First-principles data

Within scalar-relativistic r²SCAN, the isolated neutral Cd–Sb diatomic system (lowest electronic state found, interaction energy divided by the bare nuclear Coulomb repulsion) (remark: not checked against measurements) is found to have a Coulomb screening function at an internuclear distance of 0.35 Å of 0.0909, a Coulomb screening function at an internuclear distance of 0.4 Å of 0.0721, a Coulomb screening function at an internuclear distance of 0.45 Å of 0.0589, a Coulomb screening function at an internuclear distance of 0.5 Å of 0.0488, a Coulomb screening function at an internuclear distance of 0.6 Å of 0.0333 and a Coulomb screening function at an internuclear distance of 0.7 Å of 0.0225.

Within scalar-relativistic r²SCAN, an isolated pair of neutral Cl and Hg atoms (lowest electronic state found, the interaction energy over the bare nuclei's repulsion) (remark: not checked against measurements) is found to have a Coulomb screening function at an internuclear distance of 1.3 Å of 0.00272, a Coulomb screening function at an internuclear distance of 1.4 Å of 0.00189, a Coulomb screening function at an internuclear distance of 1.5 Å of 0.00128, a Coulomb screening function at an internuclear distance of 1.6 Å of 0.000830, a Coulomb screening function at an internuclear distance of 1.8 Å of 0.000272 and a Coulomb screening function at an internuclear distance of 2 Å of -1.26e-06.

Within scalar-relativistic r²SCAN, an isolated pair of neutral Mg and Zn atoms (lowest electronic state found, the interaction energy over the bare nuclei's repulsion) (remark: not checked against measurements) is found to have a Coulomb screening function at an internuclear distance of 3 Å of -3.99e-05.

Within scalar-relativistic r²SCAN, the isolated neutral Be–Se diatomic system (lowest electronic state found, interaction energy divided by the bare nuclear Coulomb repulsion) (remark: not checked against measurements) is found to have a Coulomb screening function at an internuclear distance of 0.35 Å of 0.145, a Coulomb screening function at an internuclear distance of 0.4 Å of 0.121, a Coulomb screening function at an internuclear distance of 0.45 Å of 0.0998, a Coulomb screening function at an internuclear distance of 0.5 Å of 0.0816, a Coulomb screening function at an internuclear distance of 0.6 Å of 0.0550 and a Coulomb screening function at an internuclear distance of 0.7 Å of 0.0384.